Calculated properties

HSE06@PBE predicts that a sheet of Sb2SeTe2 (-0.5% biaxial strain in its plane) has a conduction band minimum below the vacuum level of 4.1 eV.